r2SCAN run on CoSi2 [I4/mmm] (remark: doubtful: it includes the strain energy of another functional's geometry) finished: total-energy difference E − E_Cmce = 368.9 meV/atom
PBEsol run on SnBi [P6_3/mmc] (remark: doubtful: it includes the strain energy of another functional's geometry) finished: total-energy difference E − E_Cmce = 39.18 meV/atom